Simulation summary

When CH3F2NOS in P-1 (at 0.5 GPa) is calculated with HSE06+D3(BJ), the mean electron effective mass is 1.02 electron masses. When HfZrSiO6 in P3m1 (on the lattice of HfZrTiO6) is calculated with DFT-PBEsol, the mean electron effective mass is 1.42 electron masses. We ran DFT-r2SCAN on Al6BP7 in #160 and found that its mean electron effective mass is 0.21 electron masses. We ran vdW-DF-C09 on 2H-CuAlO2 in P63/mmc (+2.4% uniaxial strain along [11-20]) and found that its mean electron effective mass is 0.65 electron masses. When C12H8N2Se4 in P-1 is calculated with mBEEF, the mean electron effective mass is 0.56 electron masses. When CIN in #160 (under 2 GPa pressure) is calculated with DFT (LDA), the mean electron effective mass is 0.55 electron masses. We ran mBEEF on C6H14O5 in #5 (under 3 GPa pressure) (remark: doubtful) and found that its mean electron effective mass is 2.87 electron masses. We ran DFT-HSE06 on K3BSb2 in #15 and found that its mean electron effective mass is 0.69 electron masses. When chalcopyrite MgSiP2 (+1% strain applied along the [100] axis) is calculated with PBEsol+D3(BJ), the mean electron effective mass is 0.34 electron masses. When zirconium platinum selenide (ZrPt2Se6) in #12 (ε_biax = +1.2% in the (001) plane) is calculated with r²SCAN+D3(BJ), the mean electron effective mass is 0.63 electron masses. When ZrSiC2 in P3m1 (-0.75% biaxial strain in the (0001) plane) is calculated with DFT-r2SCAN, the mean electron effective mass is 0.32 electron masses. When calcite-type AlBO3 in R-3c is calculated with DFT-PBEsol, the mean electron effective mass is 0.93 electron masses.